Simulation summary

1. Cl$_{3}$Cs$_{2}$I$_{3}$Te (Fmm2, No. 42): GGA-PBEsol (remark: doubtful: the cell and its end members may not have kept one structure) energy of mixing from Cs2TeI6 and Cs2TeCl6 in the Fm-3m structure 22.96 meV/atom
2. Cl$_{5}$Cs$_{2}$ITe (I4mm, No. 107): GGA-PBEsol (remark: doubtful: the cell and its end members may not have kept one structure) energy of mixing from Cs2TeI6 and Cs2TeCl6 in the Fm-3m structure 14.78 meV/atom